At the HISS level, V_O + NH near the interface of a-SiO2 on a-InGaZnO4 (model no. 2) (3.2 Å into the amorphous InGaZnO4 from interface 1) (remark: one site in one model; a metastable level in HSE06; the passivant doesn't stay bonded at the defect; includes a wider rearrangement of the stack; the same calculation in HSE06 missed its lab check) shows a thermodynamic charge-state transition energy (+2/+1) measured from the valence band top of amorphous InGaZnO4 of 1.56 eV and a thermodynamic charge-state transition energy (+1/0) measured from the valence band top of amorphous InGaZnO4 of 1.43 eV.
At the HSE06 level, N_O defect near the interface between amorphous Al2O3 and the amorphous InGaZnO4 beneath it (2.7 Å into the amorphous InGaZnO4 from interface 2) (remark: one site in one model; a metastable level; the glass itself may hold the carrier; includes a wider rearrangement of the stack; this method missed its lab check) shows a thermodynamic charge-state transition energy (+2/+1) measured from the valence band top of amorphous InGaZnO4 of 2.10 eV.
According to HISS, an O vacancy near the interface of amorphous HfO2 on amorphous InGaZnO4 (2.0 Å into the amorphous InGaZnO4 from interface 2, at a site bonded to 2 Ga + 1 In + 1 Zn) (remark: one site in one model; one charge is only metastable; the glass itself may hold the carrier; a nearby site is lower; a lower state of another sort isn't counted; not converged with the cell's size; a lower structure may be missing; the same calculation in HSE06 missed its lab check) has a thermodynamic charge-state transition energy (+2/0) measured from the valence band top of amorphous InGaZnO4 of 3.68 eV.